Computed values

Q: What does r2SCAN give for Al3PAs2 [P3m1]?
A: The average electron effective mass is 0.32 mₑ.

Task: estimate the TASK result for Sc2AlN3 [I4/mmm, #139].
Answer: average electron effective mass 0.28 mₑ